Calculated properties

According to ωB97M-V/SMD//B3LYP-D4 with no outer waters, the [Mn(NH$_{3}$)$_{3}$(H$_{2}$O)$_{3}$]²⁺ complex in water (octahedral, S = 5/2) has a Wiberg bond order from Mn to ammonia of 0.20 and a Wiberg bond order from Mn to water of 0.13.
At the ωB97M-V/SMD//B3LYP-D4 with no outer waters level, [Mn(NH$_{3}$)(OH)(H$_{2}$O)$_{4}$]⁺ in aqueous solution (octahedral, S = 5/2) shows a Wiberg bond order from Mn to ammonia of 0.19, a Wiberg bond order from Mn to hydroxide of 0.32, a lowest Wiberg bond order from Mn to water of 0.11 and a highest Wiberg bond order from Mn to water of 0.12.